Calculated properties

We ran LAK with a full core hole on r2SCAN geometries on a hydroxyl's O at interstitial H (charge +1) in amorphous In-Ga-Zn-O (In:Ga:Zn = 1:2:1) (remark: such values missed their lab check; a learned potential made the glass; some sites include a lasting rearrangement of the glass) and found that its 1σ spread of the O K-edge absorption centroid over 32 sites is 0.28 eV, its E_centroid (O K-edge XAS, 528–548 eV, 1 eV broadening, calibrated to expt. ZnO peak, avg. of the 8 sites bonded to 2 Ga) is 539.49 eV, its spectral centroid Ec of the O K-edge absorption over 528–548 eV at 1 eV broadening, calibrated using the measured ZnO peak and averaged over the 5 sites with 1 Ga + 1 Zn coordination is 539.48 eV, its spectral centroid Ec of the O K-edge absorption over 528–548 eV at 1 eV broadening, calibrated using the measured ZnO peak and averaged over the 3 sites with 2 In + 1 Zn coordination is 539.13 eV, its spectral centroid Ec of the O K-edge absorption over 528–548 eV at 1 eV broadening, calibrated using the measured ZnO peak and averaged over the 5 sites with 1 In + 1 Ga coordination is 539.62 eV and its O K-edge XAS centroid (528–548 eV, 1 eV broadening, calibrated to the measured ZnO peak, averaged over the 3 O sites bonded to 1 In, 1 Ga and 1 Zn) is 539.55 eV.